compound & space group & case & method & remark & result \\
\hline
zinc blende gallium(III) arsenide & F-43m, No. 216 & Cu interstitial defect, charge +1, atom: As with 1 Cu at 2.50 Å and 4 Ga at 2.50 Å, 2.5 Å from the defect & HSE06 ΔSCF on r²SCAN geometries & such values missed their lab check; one k-point can split like atoms by about 0.3 eV & As 3d XPS chemical shift relative to the defect-free host 0.33 eV \\
Al$_{2}$O$_{3}$ on gallium-terminated (001) GaAs & - & As atom (bonded to 4 Ga at 2.45 to 2.46 Å; 7.6 Å into the GaAs from the interface) in a stack & r²SCAN ΔSCF on HSE06 geometries & atoms' shifts narrowly missed their lab check; one small model of the interface & As 3d core-level shift with respect to the mean binding energy in the GaAs interior 0.00 eV \\
cubic boron arsenide & F-43m, No. 216 & Ti at the B position, charge +1, atom: As with 3 B at 2.03 to 2.11 Å and 1 Ti at 2.33 Å, 2.3 Å from the defect & PBEsol ΔSCF on r²SCAN geometries & such values missed their lab check & As 3d XPS chemical shift relative to the defect-free host -0.03 eV \\
alpha-Al2O3 & R-3c & As on O's site, charge +1, atom: As with 1 O at 1.98 Å and 3 Al at 2.21 to 2.27 Å, part of the defect & HSE06 ΔSCF on r²SCAN geometries & such values missed their lab check & As 3d XPS chemical shift vs. As on the Al site (q = +2) -5.22 eV \\
bixbyite indium(III) oxide & Ia-3, No. 206 & As at the O position, charge +1, atom: As with 1 O at 1.88 Å and 3 In at 2.40 to 2.58 Å, part of the defect & HSE06 ΔSCF on r²SCAN geometries & such values missed their lab check & As 3d XPS chemical shift vs. As on the In site (q = +2) -3.59 eV \\
4H-silicon carbide & - & As at the Si position next to a C self-interstitial, 4H polytype, charge -1, on the Si site with 4 C at 1.89 to 1.90 Å, atom: As with 4 C at 1.74 to 1.94 Å, part of the defect & HSE06 ΔSCF on r²SCAN geometries & such values missed their lab check & As 3d XPS chemical shift vs. As on the Si site (q = +1) -1.94 eV \\
HfO2 on In-terminated InAs(001) & - & As atom (bonded to 4 In at 2.63 to 2.65 Å; 8.2 Å into the InAs from the interface) in a stack & HSE06 ΔSCF & atoms' shifts narrowly missed their lab check; one small model of the interface & As 3d core-level shift with respect to the mean binding energy in the InAs interior 0.00 eV \\
w-aluminum nitride & - & As at the Al position, charge 0, atom: As with 3 N at 1.93 to 1.94 Å, part of the defect & r²SCAN ΔSCF & such values missed their lab check & As 3d XPS chemical shift vs. As on the Al site (q = +2) -2.63 eV; As 3d BE shift due to initial-state effects, relative to the As-on-Al defect at q = +2 -2.83 eV; final-state relaxation contribution to the As 3d BE shift (reference: As on the Al sublattice at charge +2) 0.20 eV \\
CuAu-I ordered InGaAs$_{2}$ & P-4m2, No. 115 & C at the As position next to a H interstitial defect, In and Ga in alternate (001) planes (the real alloy is mostly random), charge 0, atom: As with 2 Ga at 2.41 to 2.51 Å and 2 In at 2.65 to 2.66 Å, 3.4 Å from the defect & r²SCAN ΔSCF & such values missed their lab check; one k-point can split like atoms by about 0.3 eV & As 3d XPS chemical shift relative to the defect-free host 0.21 eV; initial-state As 3d binding-energy shift with respect to the pristine crystal 0.22 eV; final-state contribution to the As 3d core-level shift relative to the perfect crystal -0.01 eV \\
commensurately strained In$_{0.5}$Ga$_{0.5}$P on (001) GaAs & - & As atom (bonded to 4 Ga at 2.45 to 2.46 Å; 7.7 Å into the GaAs from the interface) in a stack & HSE06 ΔSCF & atoms' shifts narrowly missed their lab check; one small model of the interface; the alloy is an ordered stand-in & As 3d core-level shift with respect to the mean binding energy in the GaAs interior 0.00 eV \\
α-quartz SiO2 & P3221 & As on Si's site next to S on O's site, charge +1, atom: As with 3 O at 1.69 to 1.70 Å and 1 S at 2.10 Å, part of the defect & PBEsol ΔSCF on r²SCAN geometries & such values missed their lab check & As 3d XPS chemical shift vs. As on the Si site (q = +1) -0.67 eV \\
diamond cubic silicon & Fd-3m, No. 227 & As substitutional next to a Sn substitutional, charge +1, atom: As with 3 Si at 2.40 Å and 1 Sn at 2.61 Å, part of the defect & HSE06 ΔSCF on r²SCAN geometries & such values missed their lab check; one k-point can split like atoms by about 0.3 eV & As 3d XPS chemical shift vs. As on the Si site (q = +1) -0.19 eV \\